Calculated properties

Within DFT (PBEsol), LiTiWO5 in Amm2 (-1.5% uniaxial strain along [001]) is found to have a unit cell dimension a of 10.12 Å, a lattice constant b of 3.807 Å, a c of 9.563 Å, a density ρ of 5.744 g cm⁻³, an avg. NN distance r_NN of 1.873 Å and a distance from oxygen to the closest atom in its first coordination shell of 1.796 Å.
jacobsite (MnFe2O4) was studied in DFT (r2SCAN), where its maximum atom-resolved spin moment equals 3.971 Bohr magnetons. In experiments on it, the ordered moment is 4.6 μB (spinel, for Mn, 4.2 K, tetrahedral A site, neutron diffraction).